DFT results

| compound | case | method | remark | ¹⁷O QCC (C_Q) [MHz] |
|---|---|---|---|---|
| non-crystalline In-Ga oxide of metal composition In:Ga = 1:1 | O atom (bonded to 1 In and 2 Ga at 1.85 to 2.09 Å) (the higher in coupling of 2 such), defect-free, melt-quenched sample 4 | LAK on r2SCAN geometries | such values missed their lab check; a learned potential made the glass | 4.61 |
| low-density a-InGaZnO₄ (ρ = 5.24 g/cm³) | O atom (bonded to 2 In and 1 Zn; 3.50 Å from the defect) at an O vacancy holding one H (charge +1; as H on metal; the missing O was bonded to 1 In, 1 Ga and 1 Zn; nearest metals Ga at 1.5 Å, Zn at 2.4 Å, In at 3.3 Å, Zn at 3.4 Å and Zn at 3.4 Å) | LAK on r2SCAN geometries | such values missed their lab check; a learned potential made the glass | 4.04 |